First-principles data

Calculations on MoOBr$_3$Cl (space group No. 1) with rev-vdW-DF2 yield an effective mass of electrons of 0.86 mₑ.